DFT results

vdW-DF-C09 predicts that a (110)-oriented Ta2MoCo surface (P4/mmm) (6.7 Å film) has an average DOS within approximately ±0.2 eV of the Fermi level of 0.984 states/eV per atom.
GGA-PBEsol predicts that a (101)-oriented Sc3Ir2Zn surface (P4/mmm) (12.1 Å film) has an average DOS within approximately ±0.2 eV of the Fermi level of 0.668 states/eV per atom.
optB86b-vdW gives UCoP2 (P4/nmm) an average DOS within approximately ±0.2 eV of the Fermi level of 1.587 states/eV per atom, a spin polarization near EF of 39.65 % and a largest atomic spin magnetic moment of 1.023 μ_B.
HSE gives a (100)-oriented Ti4Fe surface (I4/m) (14.1 Å film) an average DOS within approximately ±0.2 eV of the Fermi level of 0.651 states/eV per atom.
MS-B86bl gives a (100)-oriented ThRh2B2C surface (I4/mmm) (7.7 Å film) an average DOS within approximately ±0.2 eV of the Fermi level of 0.372 states/eV per atom.
GGA-PBEsol gives a (001)-oriented LaAu surface (Pnma) (8.9 Å film) an average DOS within approximately ±0.2 eV of the Fermi level of 1.038 states/eV per atom.
MVS gives YAu3 (Pmmn) an average DOS within approximately ±0.2 eV of the Fermi level of 0.321 states/eV per atom.
r2SCAN+rVV10 predicts that a (001)-oriented NiAuSn4 surface (P2_1/c) (13.2 Å film) (remark: doubtful) has an average DOS within approximately ±0.2 eV of the Fermi level of 0.505 states/eV per atom.
GAM predicts that a (10-10)-oriented Y3NiAl3Ge2 surface (P-62m) (6.0 Å film) has an average DOS within approximately ±0.2 eV of the Fermi level of 0.447 states/eV per atom.
GGA-PBEsol predicts that CaPtGeSi2 (I4mm) has an average DOS within approximately ±0.2 eV of the Fermi level of 0.268 states/eV per atom, a VRH shear modulus G of 39.80 GPa, a modulus of elasticity (Hill average) of 106.0 GPa, a stiffness matrix element C11 of 146.7 GPa, a stiffness matrix element C12 of 73.19 GPa and a stiffness matrix element C13 of 83.06 GPa.
rev-vdW-DF2 predicts that Hf2IrSi2 (P4/mbm) has an average DOS within approximately ±0.2 eV of the Fermi level of 0.408 states/eV per atom.
r²SCAN predicts that Au2GaSb (I-42d) has an average DOS within approximately ±0.2 eV of the Fermi level of 0.382 states/eV per atom.
GGA-PBEsol gives a (0001)-oriented Ti6Sn2O surface (P-3m1) (18.9 Å film) an average DOS within approximately ±0.2 eV of the Fermi level of 1.125 states/eV per atom.
r²SCAN gives a (001)-oriented ZrCrB surface (P4/nmm) (6.7 Å film) an average DOS within approximately ±0.2 eV of the Fermi level of 0.789 states/eV per atom.
TM gives Ca2Pd6Sn (P-3m1) an average DOS within approximately ±0.2 eV of the Fermi level of 0.406 states/eV per atom.
LDA predicts that a (010)-oriented ordered Zr0.5Ti0.5MoC2 surface (C2/m) (4.6 Å film) has an average DOS within approximately ±0.2 eV of the Fermi level of 0.446 states/eV per atom.
r²SCAN gives a (10-10)-oriented CrRh2 surface (P-62m) (6.1 Å film) (remark: doubtful) an average DOS within approximately ±0.2 eV of the Fermi level of 1.107 states/eV per atom, a spin polarization near EF of 53.82 % and a largest atomic spin magnetic moment of 3.455 μ_B.
HSE predicts that the (10-10) surface of Nb4V2C3 (P31m) (18.2 Å film) has an average DOS within approximately ±0.2 eV of the Fermi level of 0.362 states/eV per atom.
SCAN+rVV10 gives RuNi4Al5 (P4/m) an average DOS within approximately ±0.2 eV of the Fermi level of 0.447 states/eV per atom.
GGA-PBEsol predicts that Ca2LaGa6 (P6/mmm) has an average DOS within approximately ±0.2 eV of the Fermi level of 0.531 states/eV per atom, a VRH shear modulus G of 39.98 GPa, a modulus of elasticity (Hill average) of 97.38 GPa, a stiffness matrix element C11 of 140.2 GPa, a stiffness matrix element C12 of 37.27 GPa and a stiffness matrix element C13 of 34.54 GPa.
r2SCAN+SOC gives a (100)-oriented TiRhPtZn surface (I-4m2) (10.0 Å film) an average DOS within approximately ±0.2 eV of the Fermi level of 0.694 states/eV per atom.
HSE predicts that a (001) thin film of Hf2IrPd (about 9 Å thick (on the ordered crystal's own axes)) has an average DOS within approximately ±0.2 eV of the Fermi level of 0.532 states/eV per atom.
MS1 predicts that a (001)-oriented TiNiSi-type YPdAl surface (3.8 Å film) has an average DOS within approximately ±0.2 eV of the Fermi level of 0.773 states/eV per atom.
optB86b-vdW gives a (0001)-oriented Ta2Mo3 surface (R-3m) (18.5 Å film) an average DOS within approximately ±0.2 eV of the Fermi level of 0.737 states/eV per atom.
HSE gives a (111)-oriented In3Sn surface (Pm-3m) (10.8 Å film) (remark: doubtful) an average DOS within approximately ±0.2 eV of the Fermi level of 0.455 states/eV per atom.
GGA-PBEsol gives the (11-20) surface of IrRhNi2Al4 (R-3m) (8.3 Å film) an average DOS within approximately ±0.2 eV of the Fermi level of 0.413 states/eV per atom.
GGA-PBEsol gives a (010)-oriented Sc2FeSi2 surface (C2/m) (7.9 Å film) an average DOS within approximately ±0.2 eV of the Fermi level of 0.846 states/eV per atom, a spin polarization near EF of -0.25 % and a largest atomic spin magnetic moment of 1.400 μ_B.
HSE03 gives a (001)-oriented TiMoSi4 surface (C2/m) (7.1 Å film) an average DOS within approximately ±0.2 eV of the Fermi level of 0.455 states/eV per atom.
GGA-PBEsol gives a (001)-oriented TaNiGe surface (Pnma) (14.2 Å film) an average DOS within approximately ±0.2 eV of the Fermi level of 0.765 states/eV per atom.
HISS+SOC gives the (110) surface of VMo (Pm-3m) (6.4 Å film) an average DOS within approximately ±0.2 eV of the Fermi level of 0.719 states/eV per atom.
r2SCAN+SOC gives a (101)-oriented Ir3Ge surface (I4/mcm) (8.8 Å film) an average DOS within approximately ±0.2 eV of the Fermi level of 0.774 states/eV per atom.
mTASK predicts that SrMgAg2Ga2 (P-3m1) has an average DOS within approximately ±0.2 eV of the Fermi level of 0.310 states/eV per atom.